Simulation summary

transition-state theory on RPBE//r²SCAN+rVV10 gives the reaction Cl* + H* → HCl(g) (recombinative desorption) with one atom from each of two neighbouring top atoms that aren't dimerised (GeH-Cl and GeH-H) on otherwise H-saturated Ge(001)-2×1 with in-plane strain ε∥ = +1.5% (A = 2.64 nm² per surface cell) (remark: r2SCAN+rVV10 missed its lab check on barriers; a lower path may exist) a decadic logarithm of the kinetic constant for passing over the barrier, k in s⁻¹, at 300 °C of -1.0, a decadic logarithm of the kinetic constant for passing over the barrier, k in s⁻¹, at 400 °C of 1.1 and a decadic logarithm of the kinetic constant for passing over the barrier, k in s⁻¹, at 500 °C of 2.7.